A (01-12)-oriented surface of strontium monoxide (space group R-3m, no. 166) was studied in r2SCAN, where its r2SCAN-calculated energy of nondissociative adsorption of H₂ equals -0.13 eV.

Within r2SCAN, a (1 0 0)-oriented surface of Br₁₂Hf₂SiZr₄ (space group P-1, no. 2) is found to have a r2SCAN-calculated energy of nondissociative adsorption of H₂ of -0.21 eV.

Within r2SCAN, a (1 1 0)-oriented surface of L21 Cu₂InTi is found to have a r2SCAN-calculated energy of nondissociative adsorption of H₂ of -0.46 eV.

A (10-14)-oriented surface of C₂HfTa (space group R-3m, no. 166) was studied in r2SCAN, where its r2SCAN-calculated energy of nondissociative adsorption of H₂ equals -0.18 eV.